First-principles data

SiC (space group P63mc), Sc on Si's site at the stacking fault (4,1) on (0001), 4H polytype, Zhdanov numbers counted towards the Si face, charge -1, relative to its cubic site in the bulk on the polar fault's lower-energy side
functional: r2SCAN (VASP)
remark: not checked against measurements; uncertain by about 0.005 eV from the potential step across the fault
site energy at 0.3 Å from the fault center toward the cation face (cubic stacking): 0.218 eV
segregation energy E_seg (negative if favorable) in locally cubic stacking, 2.2 Å from the fault center on the anion-face side: 0.302 eV
site energy ΔE in a hexagonal (h) stacking environment, 2.8 Å from the centre of the planar defect towards the cation-terminated face: 0.157 eV
segregation energy E_seg (negative if favorable) in locally cubic stacking, 4.7 Å from the fault center on the anion-face side: 0.089 eV
site energy ΔE in a hexagonal (h) stacking environment, 10.4 Å from the centre of the planar defect towards the cation-terminated face: 0.257 eV